Simulation summary

monoclinic LaScO3 (space group P2_1/m, No. 11) was studied in r2SCAN+rVV10 (remark: doubtful), where its hole conductivity effective mass (directional harmonic mean) equals 2.227 m0.
Within DFT-r2SCAN, cubic Li3AgF4 (space group Pm-3m, No. 221) (remark: doubtful) is found to have a hole conductivity effective mass (directional harmonic mean) of 1.088 m0.
monoclinic LuCl2Br (space group C2/m, No. 12) was studied in TASK, where its hole conductivity effective mass (directional harmonic mean) equals 1.193 m0.
orthorhombic Pb8Mg2Te5SSe4 (space group Amm2, No. 38) was studied in DFT-r2SCAN, where its hole conductivity effective mass (directional harmonic mean) equals 0.194 m0.
monoclinic K3LaF6 (space group C2/m, No. 12) was studied in DFT-r2SCAN (remark: doubtful), where its hole conductivity effective mass (directional harmonic mean) equals 5.315 m0.
triclinic Zn12Sb5As3O24 (space group P1, No. 1) was studied in DFT-HSE06 (remark: doubtful), where its hole conductivity effective mass (directional harmonic mean) equals 7.164 m0.
Cd2Zn2Hg2S3Se3 (space group Cm) was studied in DFT (LDA) (remark: doubtful: the gap is so narrow that the bands may be inverted), where its hole conductivity effective mass (directional harmonic mean) equals 0.079 m0.
Within DFT-r2SCAN, triclinic CuTaVO6 (space group P1, No. 1) (remark: not the ground state; doubtful) is found to have a hole conductivity effective mass (directional harmonic mean) of 1.088 m0.
orthorhombic Cs3RbPt2Bi4 (space group Amm2, No. 38) was studied in DFT-r2SCAN (remark: doubtful), where its hole conductivity effective mass (directional harmonic mean) equals 1.087 m0.
LiCdI3 (space group C2/m) was studied in r2SCAN-L (remark: doubtful), where its hole conductivity effective mass (directional harmonic mean) equals 0.920 m0.
hexagonal K2HfH6 (space group P-62m, No. 189) was studied in optB86b-vdW, where its hole conductivity effective mass (directional harmonic mean) equals 2.580 m0.
Na3Ca3Sb2Bi (space group P-62m) was studied in DFT-PBEsol, where its hole conductivity effective mass (directional harmonic mean) equals 0.239 m0.
orthorhombic Al5NP4 (space group Imm2, No. 44) was studied in DFT-PBEsol, where its hole conductivity effective mass (directional harmonic mean) equals 0.430 m0.
monoclinic CsK2Cr3Te6 (space group C2/m, No. 12) was studied in DFT-r2SCAN, where its hole conductivity effective mass (directional harmonic mean) equals 0.402 m0, its VRH shear modulus G equals 21.39 GPa, its Hill-averaged Young's modulus equals 53.28 GPa, its largest atomic spin magnetic moment equals 3.395 μB, its enthalpy of mixing ΔH_mix from the R-3m end members CsCrTe2 and KCrTe2 equals 11.71 meV/atom and its Poisson's ratio from the Hill-averaged bulk and shear moduli equals 0.246.
tetragonal YSeF (space group P4/nmm, No. 129) was studied in DFT-PBEsol, where its hole conductivity effective mass (directional harmonic mean) equals 0.414 m0, its VRH shear modulus G equals 54.48 GPa, its Hill-averaged Young's modulus equals 138.6 GPa, its second-order elastic constant C11 equals 167.3 GPa and its second-order elastic constant C12 equals 72.34 GPa.
monoclinic Li2Al2SeS3 (space group C2, No. 5) was studied in DFT-r2SCAN (remark: doubtful), where its hole conductivity effective mass (directional harmonic mean) equals 0.772 m0.
Within DFT-r2SCAN, BaSbO3 (space group C2/m) (remark: doubtful) is found to have a hole conductivity effective mass (directional harmonic mean) of 0.604 m0.
Within vdW-DF2, tetragonal In4GaP4As (space group I-4m2, No. 119) is found to have a hole conductivity effective mass (directional harmonic mean) of 0.071 m0.
Within DFT (LDA), rhombohedral Hf2PtNiSi2 (space group R3m, No. 160) is found to have a hole conductivity effective mass (directional harmonic mean) of 0.747 m0.
Within r2SCAN+rVV10, an isolated sheet of rhombohedral LaH2I (space group R-3m, No. 166) (2 monolayers) is found to have a hole conductivity effective mass (directional harmonic mean) of 1.972 m0.
Ba3As2O2Se6 (space group P-3m1) was studied in revTPSS (remark: doubtful), where its hole conductivity effective mass (directional harmonic mean) equals 0.676 m0.
Within DFT-PBEsol, rhombohedral Cu3VSTe3 (space group R3m, No. 160) is found to have a hole conductivity effective mass (directional harmonic mean) of 0.336 m0, a VRH shear modulus G of 23.62 GPa, a Hill-averaged Young's modulus of 59.38 GPa, a second-order elastic constant C11 of 81.06 GPa, a second-order elastic constant C12 of 28.96 GPa and a second-order elastic constant C13 of 22.87 GPa.
monoclinic Li2MgZrSe4 (space group P2/m, No. 10) was studied in DFT-PBEsol, where its hole conductivity effective mass (directional harmonic mean) equals 0.386 m0, its VRH shear modulus G equals 30.17 GPa, its Hill-averaged Young's modulus equals 74.91 GPa, its Poisson's ratio from the Hill-averaged bulk and shear moduli equals 0.241, its longitudinal sound velocity vl (polycrystalline) equals 4.376 km s⁻¹ and its shear sound speed (polycrystalline) equals 2.555 km s⁻¹.
rhombohedral Ag6Te2Se6BrCl (space group R3m, No. 160) was studied in DFT-r2SCAN, where its hole conductivity effective mass (directional harmonic mean) equals 0.780 m0 and its enthalpy of mixing ΔH_mix from the R3m end members Ag3TeSe3Br and Ag3TeSe3Cl equals -0.125 meV/atom.